compound; space group; case; method; remark; result
Zr2Ti3RuN6; C2/m; C substituting for N (site 1 of 2), 16.7% C; LDA; -; electronic DOS in a window of about ±0.4 eV centered on the Fermi energy 0.567 states/eV per atom
Li2PtO3; C2/m; -; PBEsol; doubtful; reciprocal of the direction-averaged inverse hole effective mass 2.317 m₀
RuCo2Cu; P4/mmm; neutral vacant Ru site, 32-atom cell; LDA; -; "electronic DOS in a window of about ±0.4 eV centered on the Fermi energy 1.456 states/eV per atom; spin polarisation near the Fermi level -31.92 %; net μ_spin per cell 33.62 Bohr magnetons; maximum local spin moment 1.613 Bohr magnetons"
Bi2Si3O9; P63/m; Se at the Bi position, 1 in 4; r2SCAN; -; energy of substitution 5.34 eV
ordered GeSb2Se0.5Te3.5; Pm; I at the Te position (site 2 of 7), 1 in 14; SevenNet-0 (machine-learned potential); doubtful: it includes the strain energy of another functional's geometry; energy of substitution -0.39 eV
ThCoSb; F-43m; Ni at the Co position, 1 in 8; PBEsol; -; energy of substitution -0.04 eV
WMoVSe6; Cm; sheet, 1 layer; LDA; doubtful: it includes the strain energy of another functional's geometry; formation energy -0.57 eV atom⁻¹
ZnVO3(100) surface; Pnma; 7.7 Å film; HSE06; -; valence band maximum below the vacuum level 6.18 eV
InGeTe3(100) surface; P21/m; 11.1 Å film; MACE-MPA-0 (machine-learned potential); -; surface energy σ 0.04 J m-2
ZrPdIn2; -; (001) film, about 10 Å thick (on the ordered crystal's own axes), with Ga for the outermost In; PBEsol; -; "mean nearest-neighbor separation 2.707 angstrom; thickness between the outermost atoms 9.125 angstrom; first-neighbor distance from a substitutional site to the film's host atoms 2.676 angstrom"
TiNb3Ir4Co4; Imm2; -; HSE06; doubtful: it includes the strain energy of another functional's geometry; ΔE_mix vs. P63/mmc NbIrCo and P63/mmc TiIrCo -5.892 meV/atom
WAlO4(010) surface; Cmmm; 10.0 Å film; PET-OMat-S (machine-learned potential); -; surface energy σ 0.78 J m-2
La2IrIn8; Cmmm; -; r²SCAN+SOC; -; electronic DOS in a window of about ±0.4 eV centered on the Fermi energy 0.387 states/eV per atom
CdHg2Te3; I-4m2; Au substituting for Hg, 1 in 10; HSE06; -; "calculated maximum gap around the Fermi energy 0.336 eV; calculated energy of the lowest unoccupied state relative to the highest occupied state 0.000 eV"
CsCl-type LaTl(110) surface; Pm-3m; 5.5 Å film; r²SCAN+SOC; -; electronic DOS in a window of about ±0.2 eV centered on the Fermi energy 0.983 states/eV per atom
Au4In4Sn3Sb; P1; -; PBEsol; -; electronic DOS in a window of about ±0.4 eV centered on the Fermi energy 0.389 states/eV per atom